Simulation summary

Task: estimate the r²SCAN result for ordered Ba<sub>0.0625</sub>Sr<sub>0.1875</sub>Ca<sub>0.75</sub> (P4/mmm).
Answer: crystal density 1.95 g/cm³

Task: estimate the r²SCAN result for P3 Rh6 Sc1 Si1 (P-6).
Answer: crystal density 8.43 g/cm³

Task: estimate the r²SCAN result for MgCu2Ga4 (C2/m) (remark: elastically unstable).
Answer: crystal density 6.45 g/cm³

Q: What does r²SCAN give for Ge7 N10 Sr1 (Pc)?
A: The crystal density is 4.88 g/cm³.

Task: estimate the r2SCAN+rVV10 result for Ag1 Au1 Ga2 Se4 (I-4).
Answer: crystal density 6.50 g/cm³

Q: What does r²SCAN give for Al4 Ge4 La3 (C2/m)?
A: The crystal density is 5.44 g/cm³.

Task: estimate the r2SCAN+U result for Ba3 Fe3 O8 (Amm2).
Answer: crystal density 5.87 g/cm³

Q: What does r²SCAN give for Al2 B6 Fe21 (Fm-3m)?
A: The crystal density is 7.05 g/cm³.